Calculated properties

Calculations on orthorhombic MgCuAl4 (Cmcm) with r²SCAN yield a shear modulus of 41.7 GPa, a Young's modulus of 107 GPa, a Poisson ratio of 0.29, a density of 3.24 g/cm³, a hydrostatic bulk modulus of 84.3 GPa and a universal anisotropy index of 0.52.
Calculations on PrNdO2S (P3m1) with r²SCAN yield a hole mass (in the ab plane) of 1.0 m_e and a hole mass (along c) of 3.3 m_e.
With r²SCAN+rVV10, we obtain for monoclinic K3LiNp2S6 (C2/m) a hole mass (along b) of 9.9 m_e, a hole mass (at 4° from [10−1]) of 18 m_e and a hole mass (at 9° from [101]) of 38 m_e.
Calculations on MgPt2 (I41/amd) with r²SCAN yield a mean Bader charge (Mg) of 1.64 e and a mean Bader charge (Pt) of -0.82 e.
Calculations on monoclinic CsTlPuCl6 (Cc) with r²SCAN+U yield a sizes of spin moments (with spin-orbit coupling, Pu) of 3.67 μB and a net spin moment (with spin-orbit coupling) of 3.86 μB per formula unit.
Calculations on ZrGe2O6 (C2/c) with HSE06 yield a calculated least direct gap of 6.07 eV and a calculated band gap with spin-orbit coupling of 6.05 eV.
Calculations on hexagonal LaInS2 (P6_3/mmc) with r²SCAN+SOC yield a valence spin splitting of 0.00 meV, a valence spin splitting coefficient α of 0.00 eV Å, a conduction spin splitting of 0.00 meV and a conduction spin splitting coefficient α of 0.00 eV Å.
With r²SCAN+U, we obtain for monoclinic Na2Ti3Cl8 (C2/m) an electron mass (at 4° from a) of 3.1 m_e, an electron mass (along b) of 3.4 m_e and an electron mass (at 4° from the normal to the ab plane) of 12 m_e.
With r²SCAN, we obtain for Pt6AuGa (P4/mmm) a permittivity at 633 nm (ε1) of -9.0 and a permittivity at 633 nm (ε2) of 23.
Calculations on triclinic Mn5Sb(PO4)6 (P1) with r²SCAN+U shifted to the HSE06 gap yield a refractive index at long wavelengths of 1.76, an electronic permittivity of 3.10, a refractive index at 589 nm of 1.82, a birefringence at long wavelengths of 0.083, a birefringence at 589 nm of 0.101 and an onset of direct absorption at 1 per μm of 2.73 eV.
With r²SCAN, we obtain for monoclinic Co7Al3 (C2/m) a mean Bader charge (Co) of -0.82 e and a mean Bader charge (Al) of 1.92 e.
Calculations on Sc2RhAu (P4/mmm) with r²SCAN yield a wavelength (dip in reflectance) of 440 nm and a reflectance (dip in reflectance) of 29 %.
Calculations on tetragonal TiCu4ZnAl2 (P4/mmm) with r²SCAN yield an absorption of a small sphere in water (400 to 700 nm) of 14 μm²/μm³ and an absorption of a small sphere in water (700 to 1350 nm) of 5.2 μm²/μm³.
Calculations on triclinic AuSO4 (P-1) with r²SCAN+rVV10 yield a hole mass (at 17° from the normal to the bc plane) of 1.2 m_e, a hole mass (at 15° from b) of 6.5 m_e and a hole mass (at 4° from the normal to the ab plane) of 21 m_e.
With r²SCAN, we obtain for Ca8CuSn2 (C2/m) a width of hyperbolic range of 0.00 eV and a mean interband ε2 from 800 to 2500 nm of 24.
Calculations on tetragonal NpIr2P2 (P4/nmm) with r²SCAN yield a net magnetic moment of 0.00 μB/atom.
With r²SCAN, we obtain for cubic Ca3PdN (Pm-3m) a bulk modulus of 60 GPa.
With r²SCAN, we obtain for Y4CuO7 (C2/m) a mean Bader basin volume (Y) of 12.4 Å³, a mean Bader basin volume (Cu) of 11.4 Å³ and a mean Bader basin volume (O) of 13.4 Å³.
With r²SCAN, we obtain for cubic HfZrMnRh (F-43m) a unscreened plasma energy of free electrons of 2.79 eV, a lowest plasmon of 13.31 eV, a sunlight absorbed by an opaque piece of 42 %, a daylight through a 10 nm film of 20 % and a mean interband ε2 from 800 to 2500 nm of 42.
Calculations on monoclinic Zr3Ni7As4 (C2/m) with r²SCAN yield an electrons per atom (filled shells, As 4p) of 3.9 and a band centre from the Fermi level (filled shells, As 4p) of -5.08 eV.
With r²SCAN, we obtain for rhombohedral CaTiO3 (R-3) an elastic constant (C11) of 281 GPa, an elastic constant (C12) of 135 GPa, an elastic constant (C13) of 83.8 GPa, an elastic constant (C33) of 215 GPa, an elastic constant (C44) of 61.6 GPa and an elastic constant (C14) of 7.3 GPa.
Calculations on monoclinic Ba2ZnSbAs (P2_1/m) with r²SCAN+rVV10 yield a hole mass (along b) of 0.11 m_e, a hole mass (at 8° from c) of 0.54 m_e and a hole mass (at 8° from the normal to the bc plane) of 1.6 m_e.
Calculations on monoclinic C4H14N12O2 (P2_1/c) with r²SCAN+rVV10 yield a mean Bader basin volume (C) of 5.6 Å³, a mean Bader basin volume (H) of 2.7 Å³, a mean Bader basin volume (O) of 18.6 Å³ and a mean Bader basin volume (N) of 13.0 Å³.
With r²SCAN, we obtain for Ca6Au2Ga (Fmmm) a states at Fermi level with spin-orbit coupling of 0.52 per eV per atom.